According to HISS + one-dimensional multiphonon theory with HSE06 coupling, the Ga self-interstitial in GaInO₄Zn (space group P2/m) (ordered-cation model, N↑ − N↓ equivalent to 1 μB at q = +2 and 0 μB at q = +1, q = +1 not in its lowest-energy configuration but a metastable one) (remark: one charge is never the lowest (negative U); the same atoms are lower as another defect; near or past the s-wave limit, so it only shows fast capture; such values missed their lab check badly, and real capture can be far faster) has an electron capture cross-section σn at 300 K via direct multiphonon emission, defect charge q = +2 before capture of 6e-12 cm².